Calculated properties

Q: What does ωB97M-V//ωB97X-D3(BJ) give for gaseous LaCl2(OEt) (name: dichloro(ethoxo)lanthanum)?
A: The La 6s share of the extra electron's orbital in the relaxed anion is 46 %, the La 5d share of the extra electron's orbital in the relaxed anion is 33 %, the share of the extra electron's orbital in the relaxed anion that lies outside the free atoms' occupied shells is 20 % and the root-mean-square radius of the extra electron's orbital in the relaxed anion is 2.6 Å.